Crystal	Symmetry	System	Method	Result
bismuth monotelluride	Fm$\bar{3}$m	using the InTe cell parameters	HSE06	mean density of states in a window of roughly ±0.2 eV centred on E$_{F}$ 0.677 states/eV per atom; avg. Fermi velocity v$_{F}$ 13.70 10⁵ m/s
V$_{2}$CSn MAX phase	-	-	HSE06	volume per atom 13.3 A^3/atom
BaSr5SSe3Te2	Cm	-0.8% uniaxial strain along [100]	SOGGA	elastic strain energy 0.543 meV atom⁻¹; σ (uniaxial, tension positive) -0.671 GPa
LaGa$_{6}$	P4/mmm	-	BLYP	mean density of states in a window of roughly ±0.2 eV centred on E$_{F}$ 0.228 states/eV per atom